Simulation summary

HSE06 on r2SCAN geometries gives an H atom (neighbours Zn at 1.59 Å (which has 3 O), Zn at 1.65 Å (3 O); nearest O at 2.64 and 2.68 Å) at an O vacancy holding one H (charge -1; as H on metal; the missing O was bonded to 1 Ga and 3 Zn; nearest metals Ga at 1.7 Å, Zn at 1.9 Å, Zn at 2.1 Å, Zn at 2.3 Å and Ga at 3.5 Å) in amorphous GaZnO_x (Ga/Zn = 1/2) (remark: such values missed their lab check, which had only other elements; a learned potential made the glass; metals trap two of the electrons, and in HSE06 such forms are almost never as stable as charge +1) a ²H NMR quadrupolar coupling parameter C_Q of 0.074 MHz and an EFG asymmetry parameter η of 0.48.
r²SCAN predicts that an H atom (neighbours In at 1.86 Å (which has 4 O), In at 2.02 Å (5 O); nearest O at 2.47 and 2.57 Å) at interstitial H (charge -1; as H on metal; nearest metals In at 1.9 Å, In at 2.0 Å, In at 2.7 Å, In at 2.9 Å and In at 3.5 Å) in amorphous In-Ga-Zn-O (In:Ga:Zn = 4:1:1) (remark: such values missed their lab check, which had only other elements; a learned potential made the glass; usually not the lowest form at this charge) has a ²H NMR quadrupolar coupling parameter C_Q of 0.037 MHz and an EFG asymmetry parameter η of 0.82.
r²SCAN predicts that an H atom (of a hydroxyl; nearest O at 0.983 and 1.81 Å; its O has Ga at 2.04 Å (which has 5 O), In at 2.19 Å (6 O), In at 2.27 Å (4 O)) at interstitial H (charge -1; as a hydroxyl; nearest metals Ga at 2.5 Å, Ga at 2.6 Å, Ga at 2.6 Å, In at 2.8 Å and In at 2.8 Å) in amorphous In-Ga-Zn-O (In:Ga:Zn = 3:2:1) (remark: such values missed their lab check, which had only other elements; a learned potential made the glass; it may ionize in a larger cell; metals trap two of the electrons, and in HSE06 such forms are almost never as stable as charge +1; includes a lasting rearrangement of the glass) has a ²H NMR quadrupolar coupling parameter C_Q of 0.235 MHz and an EFG asymmetry parameter η of 0.04.
r²SCAN predicts that an H atom (of a hydroxyl; nearest O at 0.972 and 2.36 Å; its O has In at 2.17 Å (which has 6 O), In at 2.21 Å (6 O), In at 2.63 Å (5 O)) at an O vacancy with two H 2.2 and 4.7 Å away (charge +2; as one H on metal and a hydroxyl; the missing O was bonded to 2 In, 1 Ga and 1 Zn; the metals nearest to the vacant site are Zn at 2.0 Å, Ga at 2.1 Å, In at 2.5 Å, In at 2.9 Å and Ga at 3.2 Å) in amorphous In-Ga-Zn oxide (In:Ga:Zn = 1:2:1) (remark: such values missed their lab check, which had only other elements; a learned potential made the glass) has a ²H NMR quadrupolar coupling parameter C_Q of 0.282 MHz and an EFG asymmetry parameter η of 0.02.